Task: estimate the optB88-vdW result for cubic Sr₂HfSnO₆ (Fm3̄m, no. 225) (at 2 GPa).
Answer: conduction-band effective mass 0.35 m0